DFT results

FePtNi [P3m1, No. 156] by DFT-PBE → net magnetic moment 1.25 μB/atom
CuNi₇C₂ [P4/mmm, No. 123] by AM05 → net magnetic moment 0.18 μB/atom
CaTiCd₄Sb₄ [P2/m, No. 10], [010] axis strained uniaxially by +2.4% by DFT-PBE → net magnetic moment 0.17 μB/atom
bismuth ferrite [R3m, No. 160] by revPBE → net magnetic moment 0.66 μB/atom; vs experiment: BiFeO3 (perovskite): saturation moment per atom 0.01 μB (in a saturating field, 5 K, weak ferromagnetism of canted antiferromagnet, epitaxial film, SQUID magnetometry)
MnFe₂Pd₄Ni₅ [Pmm2, No. 25], +2% (001) biaxial strain by DFT (r2SCAN) → net magnetic moment 1.29 μB/atom
CoCrO3 [R32] by DFT-PBE → net magnetic moment 0.00 μB/atom
Mn₂Ir₄HgGe [R3̄m, No. 166] by DFT (LDA) → net magnetic moment 1.01 μB/atom
iron telluride [P6₃/mmc, No. 194] by DFT-PBEsol → net magnetic moment 1.11 μB/atom